Simulation summary

CoRu$_3$ (space group #164) | r²SCAN | volume: 12.9 Å³/atom
Y2FeMoO6 (space group P21/c) | r2SCAN+U | largest atomic moment: 3.43 μB | magnetisation: 0.20 T | lead of parallel spins over the best other order: -29 meV per magnetic atom
Nb$_2$Mn$_3$Al(0001) surface (space group #194) | r²SCAN | work function: 4.17 eV
SrBiCoSbO6 (space group P21) | r2SCAN+U | largest atomic moment: 2.61 μB | magnetisation: 0.00 T | lead of parallel spins over the best other order: -8 meV per magnetic atom
CuNiO2 (space group C2/m) | r2SCAN+U | formation energy: -1.01 eV/atom
Y$_2$Cu$_5$Bi (space group #123) | r²SCAN | density: 8.31 g/cm³ | energy above competing phases: 283 meV/atom | cohesive energy: 3.89 eV/atom | states at Fermi level: 0.40 per eV per atom
GeSb$_2$Se$_7$ (space group #14) | r2SCAN+rVV10 | magnetic moment: 0.00 μB/atom
Ti2RuO (space group P-6m2) | r²SCAN | formation energy: -1.47 eV/atom
In$_3$GaAl$_4$As$_8$ (space group #111) | r²SCAN | formation energy: -0.50 eV/atom
RbLi(NO3)2 (space group P-4m2) | GW (G₀W₀@r2SCAN) | computed band gap: 8.66 eV
ordered In$_{0.5}$Ga$_{1.5}$S$_3$ (space group #1) | r2SCAN+rVV10 | volume: 22.5 Å³/atom
iron monoxide (FeO) (space group #15) | HSE06 | computed least direct gap: 2.29 eV | density: 5.85 g/cm³ [expt.: FeO (wuestite, Fm-3m): density = 6 g/cm³]
CaGa$_4$As$_4$ (space group #164) | r2SCAN+rVV10 | bulk modulus: 67 GPa
LaNi6Cr7O18 (space group R-3), (21-31) surface | r²SCAN | surface energy: 1.81 J/m2
BP$_3$N$_6$ (space group #5) | r²SCAN | magnetic moment: 0.00 μB/atom
Li$_5$NiN$_2$ (space group #164) | PBEsol | bulk modulus: 58 GPa
Li2Ca2NdLuF12 (space group P3) | r2SCAN0 (remark: 4f moments left out) | magnetic moment: 0.00 μB/atom
Co2Sc2Se5 (space group P-1) | r2SCAN+rVV10 | formation energy: -1.10 eV/atom
InSi$_6$ (space group #164) | r²SCAN | density: 3.15 g/cm³ | energy above competing phases: 14 meV/atom | cohesive energy: 4.33 eV/atom | states at Fermi level: 0.06 per eV per atom
Ga$_2$IrO$_5$ (space group #2) | r²SCAN | magnetic moment: 0.00 μB/atom
CaMnHf$_2$Se$_6$ (space group #12) | r²SCAN | largest atomic moment: 4.41 μB | magnetisation: 0.00 T | lead of parallel spins over the best other order: -2 meV per magnetic atom
Ba$_2$Ge$_2$Bi (space group #11) | r²SCAN | formation energy: -0.79 eV/atom
Sr3RhO5 (space group Pcca) | r²SCAN (remark: the magnetic order is undecided) | largest atomic moment: 0.51 μB | magnetisation: 0.09 T | size of the spin polarisation at Fermi level: 100 % | lead of parallel spins over the best other order: 0.0 meV per magnetic atom
BaY2TiO6 (space group C2/m) | r²SCAN | formation energy: -3.54 eV/atom
baria (BaO) (space group #216) | r²SCAN | mean linear thermal expansion at 300 K in the full quasi-harmonic approximation by r2SCAN: 4.4 10⁻⁶/K | share of the positive part of the expansion at 300 K that modes with a negative Grüneisen parameter cancel, by r2SCAN: 55 % [expt.: BaO (Fm-3m): linear thermal expansion coefficient = 12.8 10⁻⁶/K]
copper difluoride (CuF$_2$) (space group #61) | r²SCAN | density: 5.12 g/cm³ | cohesive energy: 3.70 eV/atom [expt.: CuF2 (P21/c): density = 4.85 g/cm³, cohesive energy = 3.55 eV per atom (heats of formation)]
HgAs2O6 (space group P-31m) | HSE06 | bulk modulus in HSE06: 148 GPa | shear modulus in HSE06: 45 GPa | Young's modulus in HSE06: 121 GPa
GeSi$_2$Se$_6$ (space group #15) | r2SCAN+rVV10 | computed least direct gap: 2.17 eV
ReCo$_2$Ir (space group #63) | r²SCAN | volume: 12.4 Å³/atom
Mn$_3$MoO$_6$ (space group #206) | r2SCAN+U | largest atomic moment: 3.59 μB | magnetisation: 1.56 T | size of the spin polarisation at Fermi level: 100 % | lead of parallel spins over the best other order: 33 meV per magnetic atom
CaTaWC (space group #63) | r²SCAN | formation energy: -0.27 eV/atom
CrBi3As (space group C2/c) | r2SCAN+rVV10 | volume: 28.7 Å³/atom